Calculated properties

When atomic B on the stepped Ru(10-15) surface (1.0 B atoms/nm², most stable site) is calculated with rev-vdW-DF2, the largest displacement of a host atom is 0.07 Å and the strain energy of the host lattice is 0.10 eV.
When the reaction SiH3N(CH3)2* → N(CH3)2* + SiH3* on Si-terminated NbSi2(10-12) precovered with 7.8 CH3 per nm² (periodic surface cell of 1.53 square nanometres) is calculated with harmonic transition-state theory on r2SCAN+rVV10//rev-vdW-DF2 (remark: the same calculation in rev-vdW-DF2 missed its lab check on clean surfaces' barriers; the surface itself rearranges; the saddle has no imaginary mode on a rigid slab; the layer rearranges into a higher form than its reference, and a lower one may exist; may include a further rebuilding of the surface; may be too fast, as any rise to the separated fragments isn't counted), the log10 of the forward rate constant in s⁻¹ (200 °C) is -6.4, the log10 of the forward rate constant in s⁻¹ (300 °C) is -3.7 and the log10 of the forward rate constant in s⁻¹ (400 °C) is -1.8.
When the band of the rock of CH3 bonded to C (mixed with the C-C stretch of CH2 bonded to C and Si; wag of CH2 bonded to C and Si; the lower in wavenumber of 2 such; one mode per cell) at the reacting site before the step O-H* + O-Si(nPr)Cl2* → (O)2Si(nPr)Cl* + HCl (earlier: Si(nPr)Cl3 binds at O-H and loses Cl as HCl) on a-SiO2 terminated by OH at an areal density of 4.1 nm⁻² (slab model with a cell area of 1.5 nm²) is calculated with DFT (PBEsol) (remark: not checked against measurements; one small patch, and a learned potential made the glass), the infrared intensity (per cell, field normal to the surface) is 17 km/mol.
We ran r2SCAN+rVV10 on a short-circuited Ru(0001)/ZrO2(111)/Ru(0001) capacitor with a polar Pca2_1 film (6 cation planes thick, hcp Ru strained to fit the film, abrupt single-domain model, polarization counted from cubic fluorite, with 1/2 O added and 1/2 H added for each outermost cation at its top interface, polarized away from the top interface, planes counted from the interface that the polarization points away from) (remark: not checked against measurements) and found that its mean cation Bader charge in cation plane 1 is 2.66 e, its mean cation Bader charge in cation plane 2 is 2.69 e, its mean cation Bader charge in cation plane 3 is 2.68 e, its mean cation Bader charge in cation plane 4 is 2.68 e, its mean cation Bader charge in cation plane 5 is 2.68 e and its mean cation Bader charge in cation plane 6 is 2.53 e.
When O segregated to the coincidence interface between Cu(111) and Mo(110) (1 solute per 1.11 nm², 10:8 surface unit cell match, twist angle 5.3°, Mo strain 0.3% and -1.7%) is calculated with DFT (r2SCAN) (remark: this method missed its lab check; an idealized interface, with no sites tried inside the Mo; the conductor would break within itself first), the Rice-Wang change in the work of separation per solute atom (negative if embrittling) (solute on the Mo fracture surface) is -2.71 eV and the change in the work of separation per area (solute on the Mo fracture surface) is -0.39 J/m².
When a Si vacancy near the interface of HfO2/SiO2 on Si0.75Ge0.25(001) strained to Si (3.1 Å into the Si0.75Ge0.25 from interface 4, the lower (001) face of Si0.75Ge0.25 against SiO2, at a site bonded to 2 Ge + 2 Si) is calculated with DFT (r2SCAN) (remark: one site in one model; a nearby site is lower; a lower state of another sort isn't counted; not converged with the cell's size; the same calculation in HSE06 missed its lab check), the transition level above valence band of Si0.75Ge0.25 (0/-1) is 0.04 eV.
When HfO2 with the monoclinic P21/c structure and dual cation substitution by Ca (6.25%) and Ta (12.5%) (fully relaxed, single Hf26Ta4Ca2O64 SQS) is calculated with DFT-LDA (remark: not checked against measurements), the mean optical permittivity is 5.05.
We ran r2SCAN+rVV10 on the reaction Ge-S + H2S → Ge-SH + H-S of one molecule with one Ge-S bond in amorphous phase of GeS2 (product of attack on a representative 2.21 Å Ge–S bond, attacked Ge initially coordinated by 4 S, leaving S by 2 Ge at 98° to that bond) (remark: a learned potential made the glass) and found that its Bader charge of the attacked Ge is 1.34 e, its Bader charge of the leaving S is -0.31 e, its Bader charge of the molecule's S is -0.32 e and its Bader charge of the transferred H is -0.02 e.